Simulation summary

a free-standing (101) film of 5 cation layers cut from tetragonal (P42/nmc) HfO2, indexed on a 3.6 × 3.6 × 5.2 Å cell, with 4 × (O replaced by 2 F) on each face per 45 Å² cell by r2SCAN+rVV10 (remark: not checked against measurements; it may have no barrier to the lower form; only metastable; the k-mesh can miss a band edge) → electron affinity (from the bulk band edge, mean of both faces) 4.62 eV